Task: estimate the r2SCAN+rVV10 result for 1,3-dimethylimidazol-2-ylidene adsorbed on 4H-SiC(0001), with one OH on each top Si atom (coverage 1.02 per nm², intact) (remark: an idealized termination; at best metastable, as a reacted form is lower in r2SCAN+rVV10).
Answer: shortest bond from adsorbate C to surface H 1.69 Å